DFT results

[rev-vdW-DF2] solid Cu4(C3H5O2)4 (C3H5O2 has SMILES CCC(=O)[O-]), molecular crystal in P1̄ with Z = 2 in the primitive cell, ordered approximant of a disordered structure (remark: the crystal's bond lengths may be wrong, to judge by measurements): min. intermol. Cu-Cu dist. = 3.36 Å